When the Nb–N complex (Nb<sub>Hf</sub>–N<sub>i</sub>) in m-HfO<sub>2</sub> (charge -1, spin 1/2, about C1 symmetry, nucleus: Hf with 7 O at 2.05 to 2.24 Å, 4.09 Å from the atom with the most spin) is calculated with DFT-HSE06 (remark: hardly checked against measurements for such a metal; this charge is never the stable one; the isotropic part lacks core polarization), the isotropic hyperfine coupling constant of ¹⁷⁷Hf is 5.74 MHz and the ¹⁷⁷Hf anisotropic hyperfine parameter b (A∥ = a + 2b) is 0.54 MHz.